HISS predicts that a substitutional nitrogen impurity (N_O) in amorphous InGaZnO₄ prepared by melt quenching at 270 K/ps (oxygen site, original nearest neighbors: Ga 1.82 Å, In 2.13 Å, In 2.18 Å) (remark: a learned potential made the glass; not checked against measurements, and a related check on crystals missed; one site in one model) has a reaction energy of filling the O vacancy (negative if favourable) (from ½N2, charge 0 when empty and -1 when filled, Fermi level at the conduction band minimum) of 0.39 eV and a reaction energy of filling the O vacancy (negative if favourable) (from ½N2, charge +2 when empty and -1 when filled, Fermi level at the conduction band minimum) of -0.55 eV.